Simulation summary

When AlRuCoSc in No. 216 is calculated with DFT (r2SCAN), the magnetic moment is 0.00 μ_B/atom. We ran r2SCAN+rVV10 on NbRb₅S₄Cl₂ in No. 38 and found that its conduction-band density-of-states effective mass is 2.1 m_0, its Nc at 300 K is 7.8e+19 per cm³, its energy separation to the next conduction band is 0.01 eV, its hole effective mass mp* is 3.0 m_0, its hole density-of-states effective mass is 4.1 m_0 and its effective DOS Nv (T = 300 K) is 2.1e+20 per cm³. We ran DFT (r2SCAN) on Zr3Al2 in P4/mbm and found that its imaginary part of the interband dielectric function at 3 eV is 13 and its imaginary part of the interband dielectric function at 5 eV is 8.6. When HfIr in P21/m is calculated with DFT (r2SCAN), the average Hf Bader charge is 1.74 e and the average Ir Bader charge is -1.74 e. We ran r2SCAN with spin–orbit coupling on Sr₂MnO₆H₆ in No. 14 and found that its magnetocrystalline anisotropy constant is 0.0088 MJ/m³ and its magnetic anisotropy ΔE is 0.0081 meV per magnetic atom. We ran r2SCAN+rVV10 on In₂Zn₂S₅ in No. 160 and found that its m* of holes parallel to the (001) plane is 0.58 m_0. When Pd₅Fe₂Mn in No. 55 is calculated with DFT (r2SCAN), the Mn 3d electron count per atom (filled states) is 5.4, the normalized first moment of the occupied Mn 3d projected density of states about EF is -3.30 eV, the Fe 3d electron count per atom (filled states) is 6.4, the normalized first moment of the occupied Fe 3d projected density of states about EF is -3.86 eV, the Pd 4d electron count per atom (filled states) is 9.4 and the normalized first moment of the occupied Pd 4d projected density of states about EF is -3.21 eV. We ran r2SCAN shifted to the HSE06 gap on RhLa₂CaO₆ in No. 14 and found that its principal index of refraction at λ = 589 nm with vibration direction 21° from c is 1.64, its refractive index nb at 589 nm is 2.06 and its RI at 589 nm (vibration direction 55° from a) is 2.21. When Nb4RhC2 in Cmcm is calculated with DFT (r2SCAN), the density of states at the Fermi level is 0.50 per eV per atom. When Ge₃As₂P in No. 12 is calculated with r2SCAN+rVV10, the hole density-of-states effective mass is 0.87 m_0, the effective DOS Nv (T = 300 K) is 2.1e+19 per cm³ and the energy spacing of the two uppermost valence bands is 0.48 eV. We ran r2SCAN+rVV10 on TlK₂Rb₃I₆ in No. 12 and found that its E_form is -1.53 eV/atom. When indium orthotantalate in No. 12 is calculated with DFT (r2SCAN), the electronic band gap at the r2SCAN level without SOC is 4.13 eV.